barium iridium oxide (Ba2IrO6) (No. 225), (110) slab, film 11.4 angstroms in thickness by PBEsol -> work function Φ 5.3 eV
yttrium iridium silicide (YIrSi) (No. 62), (010) slab, film 4.2 angstroms in thickness by TASK -> calculated E_g 0.0 eV [experiment: bulk YIrSi (Pnma): band gap = 0 eV (a metal, no gap)]